Computed values

With r2SCAN, we obtain for Sn₂Pb₃Se₂Te₃ (C2/m, No. 12) a B_0 of 46 GPa.
With r2SCAN, we obtain for Ag₃Cl₅ (C2/m, No. 12) (+3% uniaxial strain along [010]) a computed E_g of 0.00 eV.
Calculations on WNb₂TaS₈ (P6̄m2, No. 187) with PBEsol+DMFT yield a highest long-lived on-site d-electron moment in the paramagnetic (PM) phase of 0.245 μB, a maximum equal-time d-shell moment of 1.690 μB and a m*/m_band of 1.106.
Calculations on NiRuVHf (P4mm, No. 99) with SevenNet-l3i5 (machine-learned potential) yield a shear modulus (VRH average) of 35.24 GPa, an E_VRH of 99.54 GPa, an elastic stiffness constant C11 of 234.1 GPa, an elastic stiffness constant C12 of 157.6 GPa, an elastic stiffness constant C13 of 161.6 GPa and an elastic stiffness constant C33 of 280.3 GPa.
Calculations on PdNiRu₂Si₂ (P4/mmm, No. 123) with HSE06 yield a B_0 of 211 GPa.
Calculations on In2Al4N5Sb (P3m1) with PET-OMAD-S (machine-learned potential) yield an atomic volume of 14.4 Å³ per atom.
Calculations on KRbU2O6 (Fm-3m) (+3% uniaxial strain along [111]) with sX-LDA yield a computed E_g of 3.39 eV.
With LDA, we obtain for Y2AlBN4 (P-6m2) (on the lattice of In2AlBN4) an average DOS within approximately ±0.2 eV of the Fermi level of 0.473 states/eV per atom.
Calculations on Zn₄HfSc₃ (P4/mmm, No. 123) with optPBE-vdW yield an average DOS within approximately ±0.2 eV of the Fermi level of 0.932 states/eV per atom.
Calculations on InGa2Al2P5 (I-4m2) with PBEsol (remark: without LO-TO splitting) yield a highest optical phonon frequency at Γ of 446 cm⁻¹.
Calculations on silica (I4₁/amd, No. 141) with r2SCAN yield a formation energy from the elements of -2.81 eV atom⁻¹. As measured, SiO2 (phase not stated) has a formation enthalpy of -910 kJ/mol (298 K).
With WC, we obtain for PbZnSeTe (P3m1) a m_e* of 0.38 m_0.